Simulation summary

At the LAK on r2SCAN geometries level, an In atom (bonded to 5 O and 1 H; to 6 O without the defect; 2.28 Å from the defect) at an O vacancy holding one H (charge -1; as H on metal; the missing O was bonded to 2 In and 2 Ga; nearest metals In at 1.9 Å, Ga at 1.9 Å, Ga at 2.1 Å, In at 2.6 Å and Ga at 3.5 Å) in amorphous In-Ga oxide (In:Ga = 2:1) (remark: such values missed their lab check, which had only other elements; a learned potential made the glass; metals trap two of the electrons, and in HSE06 such forms are almost never as stable as charge +1) shows a quadrupole coupling constant C_Q of ¹¹⁵In of -222 MHz.

According to r2SCAN, an In atom (bonded to 5 O; 3.35 Å from the defect) at interstitial H (charge +1; as a hydroxyl; nearest metals Ga at 2.5 Å, In at 2.6 Å, In at 2.6 Å, In at 2.8 Å and Zn at 3.2 Å) in a-In–Ga–Zn–O with cation ratio In:Ga:Zn = 2:3:1 (remark: such values missed their lab check, which had only other elements; a learned potential made the glass; includes a lasting rearrangement of the glass) has a quadrupole coupling constant C_Q of ¹¹⁵In of 258 MHz and a quadrupolar asymmetry parameter ηQ of 0.65.